DFT results

When HfPt₄Sb₄Ti₂ in Aem2, No. 39 is calculated with TPSS (remark: doubtful: it includes the strain energy of another functional's geometry), the formation energy is -0.7 eV/atom. We ran SCAN on B₂GeIr₂ in I4/mmm, No. 139 (remark: doubtful: it includes the strain energy of another functional's geometry) and found that its formation energy is -0.1 eV/atom. When HfTiMn2Cu8Ga4 in I4/mmm is calculated with PET-OMat-S (machine-learned potential), the formation energy is -0.1 eV/atom. We ran PET-OMat-S (machine-learned potential) on BiPt₁₆Sb in C2/m, No. 12 and found that its formation energy is 0.0 eV/atom. When Ga₃Ir₃NbTa₂ in Amm2, No. 38 (Amm2 order with 67% unlike pairs) is calculated with DFT (PBEsol), the formation energy is -0.6 eV/atom. When Fe₇ScZr in Cm, No. 8 is calculated with MACE-MPA-0 (machine-learned potential), the formation energy is -0.1 eV/atom. When HfZrB in P21/m (P21/m order with 64% unlike pairs) is calculated with PET-OMAD-S (machine-learned potential), the formation energy is -0.5 eV/atom. We ran r2SCAN meta-GGA on Fe₂GeMnSi in P2/m, No. 10 and found that its formation energy is -0.1 eV/atom. When Cr₃Se₂Te₂ in C2/m, No. 12 is calculated with r2SCAN meta-GGA, the formation energy is -0.6 eV/atom. We ran HSE06 hybrid DFT on BaCa3Se4 in Cmmm and found that its formation energy is -2.2 eV/atom. We ran SevenNet-0 (machine-learned potential) on Tl3SeO4F in I4/mcm and found that its formation energy is -1.1 eV/atom. When Pd₂SbY in Fm3̄m, No. 225 is calculated with MACE-MPA-0 (machine-learned potential), the formation energy is -0.9 eV/atom.